[PBEsol+DMFT] Co₂Ni₇ in P-31m: largest lasting moment of a d shell in the paramagnet = 1.138 μB, largest instantaneous moment of a d shell = 1.713 μB, mass enhancement of the quasiparticles = 2.456
[DFT-PBEsol] MgV₂O₄ in R3m, neutral missing Mg atom (4-fold site), 28-atom supercell, elemental reference states: formation energy = 3.20 eV
[r2SCAN+rVV10] MgGe₂I₆ in P-1, neutral missing Mg atom, 36-atom simulation cell: mean outward shift of the defect site's first shell of neighbours = 0.070 Å, largest shift of a host atom = 0.206 Å
[r2SCAN+D3(BJ)-ATM] ZrS₂Br₂ in P-1, two-dimensional (2D) nanosheet, number of layers: 2: ionization potential = 6.34 eV